Calculated properties

When P at the Si position neighboring Hf at the Si position (P_Si–Hf_Si) in beta-Si₃N₄ (net charge -1 e) is calculated with DFT-r2SCAN (remark: such values missed their lab check), the ΔEB(N 1s) relative to the perfect crystal (initial state, mean of 2 atoms 3.3 Å from the defect centre) is -1.15 eV, the N 1s binding energy shift relative to defect-free bulk in the initial-state approximation (single atom 3.4 Å from the defect centre) is -0.59 eV, the ΔEB(Si 2p) relative to the perfect crystal (initial state, mean of 2 atoms 3.6 Å from the defect centre) is -0.35 eV, the N 1s binding energy shift relative to defect-free bulk in the initial-state approximation (single atom 3.7 Å from the defect centre) is -0.93 eV, the N 1s binding energy shift relative to defect-free bulk in the initial-state approximation (single atom 4.0 Å from the defect centre) is -0.47 eV and the ΔEB(N 1s) relative to the perfect crystal (initial state, mean of 2 atoms 4.3 Å from the defect centre) is -0.69 eV.